DFT results

compound; space group; case; method; work function [eV]
Ir2HfIn; Fm-3m; (211) surface; PBEsol; 4.17